Calculated properties

Calculations on Mn at the coincidence interface of Mo(110) with β-Si3N4(0001) (one solute atom per 1.05 nm², matched at 15:2 surface cells, rotated by 19.5°, Si3N4 strained by 3.6% and 1.5%) with RPBE (remark: the same calculation in r2SCAN missed its lab check; an idealized interface, with no sites tried inside the Si3N4; the fracture surfaces are metastable; the parted face has a broken bond, near which the guest sits; includes a transfer of charge that parted faces wouldn't have) yield a Rice-Wang strengthening energy per solute atom (positive = strengthening, negative = embrittling), solute remaining on the Si3N4 surface of -1.34 eV.

Calculations on a nearest-neighbor Mn_Ga–Sc_Ga pair in wurtzite GaN (space group P6_3mc) (charge 0, spin 2, about Cs symmetry, nucleus: Ga with 4 N at 1.92 to 1.95 Å, 3.22 Å from the atom with the most spin, mean of 2 alike) with HSE06 hybrid DFT (remark: the isotropic part lacks core polarization) yield a ⁶⁹Ga principal hyperfine coupling constant (smallest in magnitude) of 13.8 MHz, a ⁶⁹Ga principal hyperfine coupling constant (second largest in magnitude) of 14.7 MHz and a largest-magnitude principal value of the ⁶⁹Ga hyperfine tensor of 17.3 MHz.